DFT results

At the r2SCAN level, interstitial H in tetragonal Dy5Pd2Cd [I4/mcm] (remark: 4f moments left out) shows a H–host binding energy for a single guest atom of 1.22 eV, a relaxation volume Ω_rel of an interstitial hydrogen atom of 0.2 Å^3 and a change in total magnetization of the cell upon insertion of one H atom of -1.15 Bohr magnetons.